Simulation summary

Formula, Theory, Ni-C separation at the saddle point for the dissociating bond [angstrom], "Imaginary frequency of the transition state (magnitude, rigid slab) [cm-1]", net charge on the adsorbate at the saddle point (Bader partitioning) [e], Zero-point vibrational energy correction to the forward reaction barrier [eV]
reaction Ni(CH3C(CH2)CH3)Cl* → NiCl* + CH3C(CH2)CH3* on Al-terminated Ni2Al3(10-11), rev-vdW-DF2, 3.20, 34, -2.27, -0.03